r²SCAN+rVV10 run on ordered ThSe1.5S0.5 in Pmc2_1 finished: magnetic moment per atom = 0.00 Bohr magnetons per atom
HSE06 run on RbBe2BO3F2 in R32 finished: magnetic moment per atom = 0.00 Bohr magnetons per atom